Computed values

Compound; Case; Theory; Remark; ΔE_seg, most stable site, referenced to the like site in bulk CoSi2 (negative for binding) [eV]
Ag substituting for Si at the Σ11 (113)[1-10] symmetric tilt grain boundary in fluorite CoSi2; 1.07 solute atoms per nm²; r2SCAN; not checked against measurements; -1.53